Simulation summary

Formula, Space group, Case, Theory, Remark, Result
the reaction Ru(CH2CHCHCH2)(PhEt)* → Ru(cyclo[C(CHCH3)CHCHCHCHCH])(CH2CHCHCH2)* + H* on Ru(0001) precovered with 7.5 H per nm², -, "1.59 nm² cell, PhEt: ethylbenzene", harmonic transition-state theory on r2SCAN+rVV10//rev-vdW-DF2, "the same calculation in rev-vdW-DF2 missed its lab check on clean surfaces' barriers; may be too fast, as any rise to the separated fragments isn't counted", "base-10 logarithm of the forward reaction rate constant in s⁻¹ at 200 °C 10.0; base-10 logarithm of the forward reaction rate constant in s⁻¹ at 300 °C 10.4; base-10 logarithm of the forward reaction rate constant in s⁻¹ at 400 °C 10.8; log10 γ (reaction probability per gas-phase collision with the surface, no blocking by the layer, 300 °C) 0.0"
SiHCl₂(ads) → SiCl₂(ads) + H(ads) on the Mo(321) surface, -, -, harmonic transition-state theory on RPBE//rev-vdW-DF2, a reactant or product has no intact minimum; further bonds break past the saddle, base-10 logarithm of the forward reaction rate constant in s⁻¹ at 200 °C 12.5; base-10 logarithm of the forward reaction rate constant in s⁻¹ at 300 °C 12.6; base-10 logarithm of the forward reaction rate constant in s⁻¹ at 400 °C 12.7
amorphous Si₃N₄ with 4.3 NH₂ and 4.3 NH per 100 Å² of surface, -, "reaction N-H* + RuCpEt(CO)2 → N-RuEt(CO)2* + CpH (RuCpEt(CO)2 = dicarbonyl(cyclopentadienyl)(ethyl)ruthenium) at a full inhibitor layer of acetylacetone (enol) (bound by Hacac + NH2* → C5H7O2* + NH3; 3.4 per nm²), less one molecule per cell,, surface cell area 1.16 nm², p = 10 Pa", transition-state theory on ωB97M-V//r2SCAN+rVV10, not checked against measurements; an unconfirmed saddle; its edge-sharing tetrahedra may be unusually reactive; one patch of a glass that a learned potential made; the separated products may be too high; the slab has a lower form; with estimated vibrations, "log10 of the net rate per site in s⁻¹ at 150 °C, ignoring competing reactions -25.4; log10 of the net rate per site in s⁻¹ at 250 °C, ignoring competing reactions -20.9; log10 of the net rate per site in s⁻¹ at 350 °C, ignoring competing reactions -17.8"
"Cl-terminated Si(100)-(2×1), one Cl per dimer atom", -, "etch step (*Si)2SiCl2 + HCl(g) → (*Si)SiCl3 + *SiH (HCl breaking the Si-Si back bond; once the site has reacted with 1 Cl2), surface area of 1.18 nm² per cell", HSE06-D3(BJ)//r2SCAN+rVV10, not checked against measurements; includes the strain of a crowded layer, ΔE_ads before reaction (negative if bound) -0.19 eV; reaction energy relative to the separated reactants -1.10 eV
a-In-Zn-O (cation ratio In:Zn = 1:1), -, "O atom (bonded to 4 In at 2.09 to 2.45 Å), quenched, defect-free, sample ID 3", DFT (r2SCAN), such values missed their lab check; a learned potential made the glass, C_Q(¹⁷O) -2.17 MHz; asymmetry parameter η of the electric field gradient tensor 0.57
a-In-Ga-O (cation ratio In:Ga = 1:1), -, "Ga atom (bonded to 5 O; 2.91 Å from the defect) at interstitial H (charge -1; as a hydroxyl; nearest metals In at 2.7 Å, In at 2.7 Å, Ga at 2.9 Å, In at 3.0 Å and In at 3.0 Å)", DFT (r2SCAN), "such values missed their lab check; a learned potential made the glass; metals trap two of the electrons, and in HSE06 such forms are almost never as stable as charge +1", ⁷¹Ga quadrupole coupling C_Q (eQV_zz/h) 20.0 MHz; asymmetry parameter η of the electric field gradient tensor 0.45
Ba₃Ge₅, "Cmcm, orthorhombic", "relaxed using the r2SCAN functional, b the shortest axis and c the longest", HSE06 + Boltzmann transport with a constant mean free path, the same calculation in r2SCAN missed its lab check, Hall carrier concentration nH at 295 K (from the magnitude of the mean RH) 3.06 ×10²² cm⁻³; Hall mobility at 295 K divided by the mean free path in nm 0.557 cm² V⁻¹ s⁻¹
H/Si(001)-(2×1) with one subsurface Ge atom under the active site, -, "reaction Ge2H6(g) + H* → GeH3* + GeH4(g) (exchange with a surface group; the molecule's Ge atom gives one of its own H atoms to the leaving group, and takes the surface's) at a surface Si atom, A = 2.36 nm² per surface cell", r2SCAN+rVV10, not checked against measurements; the saddle covers only part of the step, "activation barrier relative to the adsorbed state 1.61 eV; relative energy of the transition state (zero = separated reactants) 1.27 eV; energy barrier of the reverse surface reaction, from adsorbed products 1.54 eV; overall activation energy, largest rise from any state to a later one, with desorption included 1.61 eV"
one Ta adatom on free-standing monolayer 1T-PtSe₂ with one Pt vacancy, -, "as adsorbed, bottom-side approach", r2SCAN+rVV10, the atom pulls one of the sheet's from its place, QB(Ta) 1.80 e; μ_Ta (Hirshfeld) 0.14 μB; M_tot 1 μB; closest Ta–Se distance 2.50 Å; closest Ta–Pt distance 2.90 Å
rs-MgO, -, "(001) film at 0% biaxial strain, space group Fm-3m", r2SCAN+rVV10, not checked against measurements, ΔE_strain relative to the unstrained structure 0.2 meV per formula unit; mean of the two in-plane principal stresses (tension taken as positive) 0.0 GPa
"Ge(100)-(2×1), with one H on each dimer atom", -, "band of the rock of CH3 bonded to N (the 2nd highest in wavenumber of 3 such; 3 modes per cell) at the reacting site after the step Ge-H* + Hf(NMe2)4 → Ge-Hf(NMe2)3* + HNMe2, 1.3 nm² cell", rev-vdW-DF2, the product may have lower forms, intensity-weighted harmonic frequency ΣI_iω_i/ΣI_i 1112 1/cm
cubic boron monoarsenide, -, "Sb_As, neutral charge state", DFT (PBEsol), -, radial distance R of the 4 nearest B atoms from Sb 2.20 Å; Sb–B stretching force constant for the 4 nearest B neighbors 10.0 eV/Å²
an O vacancy in amorphous In-Ga-Zn oxide (In:Ga:Zn = 1:4:1), -, 174-atom sample no. 1, HISS + transition-state theory with r2SCAN prefactors, a learned potential made the glass; not checked against measurements; corrected for the glass's own relaxation; a lower path may be missing, "log₁₀(D / cm² s⁻¹) at 100 °C for EF = E_CBM, including trapping at q = 0 -35.4; log₁₀(D / cm² s⁻¹) at 200 °C for EF = E_CBM, including trapping at q = 0 -28.6; log₁₀(D / cm² s⁻¹) at 300 °C for EF = E_CBM, including trapping at q = 0 -24.2; log₁₀(D / cm² s⁻¹) at 400 °C for EF = E_CBM, including trapping at q = 0 -21.1"
4H-carborundum, "P6₃mc, hexagonal", "S_C, 4H, C h-site, charge state 0, defect density 1e20 cm-3, isotropic average", r2SCAN + T-matrix and Boltzmann transport, this method missed its lab check, LTC at 300 K with a 20 nm boundary MFP 24.3 W/m-K; LTC at 300 K with a 100 nm boundary MFP 53.2 W/m-K; LTC at 300 K with a 1000 nm boundary MFP 113 W/m-K
cyclo-CH₂CH₂CH₂CH₂CH_ads at the Si/Ti-terminated Ti₅Si₃(0001) surface, -, -, rev-vdW-DF2, this method missed its lab check; the program warned about an electronic state, ΔEf [CH₄(g)/H₂(g) reference] 2.16 eV
chlorine at the Σ5 [001](210) symmetrical tilt grain boundary in fcc iridium, -, solute coverage 1.21 atoms/nm², DFT (PBEsol), the same calculation in r2SCAN missed its lab check, "minimum segregation energy over all sites, relative to the most stable bulk Ir site (negative if bound) -1.78 eV"